Computed values

crystal; system; functional; remark; C_Q(⁷¹Ga) [MHz]; asymmetry parameter η of the electric field gradient tensor
underdense amorphous InGaZnO₄ of density 5.53 g/cm³; "Ga atom (bonded to 4 O; 3.62 Å from the defect) at interstitial H (charge -1; as H on metal; nearest metals Zn at 1.6 Å, Zn at 1.7 Å, In at 3.2 Å, In at 3.4 Å and Zn at 3.4 Å)"; r2SCAN; "such values missed their lab check; a learned potential made the glass; usually not the lowest form at this charge"; 20.3; 0.41